Simulation summary

Crystal; Symmetry; Method; Computed direct gap Eg,dir [eV]
SrRhO₆Br; P312; CAM-B3LYP; 6.088